DFT results

amorphous SiO₂ bearing 4.1 silicon-bound CH₃ groups per square nanometer, Cl atom (in Cl3Si; bonded to Si; one of 3 alike) of reacted SiCl4 (split into Cl3Si (on O) and Cl (on Si)), 0.69 nm⁻² coverage by PBEsol ΔSCF on r²SCAN+rVV10 geometries (remark: not checked against measurements; one small patch, and a learned potential made the glass; other products may be lower) => ΔEB(Cl 2p3/2) relative to Si-bonded Cl in SiCl₄ gas -1.41 eV